First-principles data

| Formula | Symmetry | System | Theory | Remark | Result |
|---|---|---|---|---|---|
| WMoSe2Te2 | C2/m | - | rev-vdW-DF2 | - | directional harmonic mean hole mass ⟨1/mh*⟩⁻¹ 1.206 m₀ |
| NaLiMnIBr3 | P1 | - | vdW-DF-C09 | - | directional harmonic mean hole mass ⟨1/mh*⟩⁻¹ 2.910 m₀; highest spin magnetic moment among all atomic sites 4.457 μ_B |
| ZnCd3As4O14 | P1 | - | r2SCAN meta-GGA | - | directional harmonic mean hole mass ⟨1/mh*⟩⁻¹ 1.956 m₀ |
| Cs3RbPd2H4 | Amm2 | - | N12 | doubtful | directional harmonic mean hole mass ⟨1/mh*⟩⁻¹ 3.395 m₀ |
| Zr4Ca3SrO12 | Pm | - | DFT (PBEsol) | doubtful | directional harmonic mean hole mass ⟨1/mh*⟩⁻¹ 0.951 m₀ |
| ThNAt | P4/nmm | 2D sheet, number of layers: 2 | r2SCAN+rVV10 | - | directional harmonic mean hole mass ⟨1/mh*⟩⁻¹ 0.377 m₀ |
| HfZn2SiO6 | R3 | - | HSE06 hybrid DFT | doubtful: two programs disagree under PBEsol | directional harmonic mean hole mass ⟨1/mh*⟩⁻¹ 3.131 m₀ |
| CdMg3RbP3 | Pmm2 | - | mBEEF | doubtful | directional harmonic mean hole mass ⟨1/mh*⟩⁻¹ 0.994 m₀ |
| TiInCu3Se4 | P-43m | - | SCAN | - | directional harmonic mean hole mass ⟨1/mh*⟩⁻¹ 5.468 m₀ |
| Al4ScN5 | Immm | - | r2SCAN meta-GGA | - | directional harmonic mean hole mass ⟨1/mh*⟩⁻¹ 0.504 m₀ |
| AgSbHF5 | I4mm | - | r2SCAN meta-GGA | - | directional harmonic mean hole mass ⟨1/mh*⟩⁻¹ 1.452 m₀ |
| CuAuInAlTe4 | I-4 | - | HSE06 hybrid DFT | - | directional harmonic mean hole mass ⟨1/mh*⟩⁻¹ 0.187 m₀; energy of mixing ΔE_mix (reference states: Cu2InAlTe4 and Au2InAlTe4, both in space group I-42m) -1.849 meV/atom |
| Zn2HgS3 | R3m | - | r2SCAN+SOC | - | directional harmonic mean hole mass ⟨1/mh*⟩⁻¹ 0.418 m₀ |
| ThCsS2F | P2_1/m | - | SCAN | doubtful | directional harmonic mean hole mass ⟨1/mh*⟩⁻¹ 2.568 m₀ |
| TeSO4 | Ima2 | - | r2SCAN meta-GGA | - | directional harmonic mean hole mass ⟨1/mh*⟩⁻¹ 3.790 m₀; median of the energy distribution of optical transitions 7.191 eV |
| Zn3HgCdTe5 | Cm | - | DFT (PBEsol) | - | directional harmonic mean hole mass ⟨1/mh*⟩⁻¹ 0.130 m₀; GH 19.42 GPa; Young's modulus (Voigt–Reuss–Hill average) 51.12 GPa; Poisson's ratio (Voigt–Reuss–Hill average) 0.316; longitudinal sound speed in the polycrystalline material 3.390 km/s |
| uranyl difluoride | R-3m | 2D sheet, layer number N = 1 | r2SCAN+D3(BJ) | - | directional harmonic mean hole mass ⟨1/mh*⟩⁻¹ 4.201 m₀ |
| ScAsS4 | P-1 | - | r2SCAN+D3(BJ) | doubtful | directional harmonic mean hole mass ⟨1/mh*⟩⁻¹ 1.590 m₀ |
| LiBa2Sr2Bi3O12 | Fmmm | - | r2SCAN meta-GGA | - | directional harmonic mean hole mass ⟨1/mh*⟩⁻¹ 1.211 m₀ |
| GaAl4N5 | Immm | - | DFT-LDA | doubtful | directional harmonic mean hole mass ⟨1/mh*⟩⁻¹ 0.683 m₀ |
| PtCaO3 | P6_322 | - | EV93 | doubtful | directional harmonic mean hole mass ⟨1/mh*⟩⁻¹ 2.414 m₀ |
| ZnCsAs | C2/m | - | DFT (PBEsol) | doubtful | directional harmonic mean hole mass ⟨1/mh*⟩⁻¹ 0.285 m₀ |
| HfCa6Se6S2 | I4/mmm | - | DFT (PBEsol) | - | directional harmonic mean hole mass ⟨1/mh*⟩⁻¹ 0.505 m₀; GH 31.36 GPa; Young's modulus (Voigt–Reuss–Hill average) 77.11 GPa; maximum zone-centre vibrational frequency of the computational cell 274.6 1/cm; energy of mixing ΔE_mix (reference states: Ca6HfS8 and Ca6HfSe8, both in space group Fm-3m) 8.304 meV/atom; Poisson's ratio (Voigt–Reuss–Hill average) 0.230 |
| MgCd2ZnTe4 | Cm | - | r2SCAN meta-GGA | - | directional harmonic mean hole mass ⟨1/mh*⟩⁻¹ 0.306 m₀ |